Simulation summary

Y5Ir2Au (space group I4/mcm) | r2SCAN | interband imaginary permittivity ε″ at 0.5 eV: 60 | interband imaginary permittivity ε″ at 0.75 eV: 48 | interband imaginary permittivity ε″ at 1 eV: 46 | interband imaginary permittivity ε″ at 1.25 eV: 35 | interband imaginary permittivity ε″ at 1.5 eV: 27 | interband imaginary permittivity ε″ at 2 eV: 18
rhombohedral Ca1 Co1 F6 (space group R-3, rhombohedral) | r2SCAN+U | shear modulus of elasticity: 17.9 GPa | elastic modulus: 42.6 GPa | ν: 0.19 | mass density: 3.37 g/cm3 | hydrostatic bulk modulus: 21.0 GPa | universal elastic anisotropy (AU): 7.8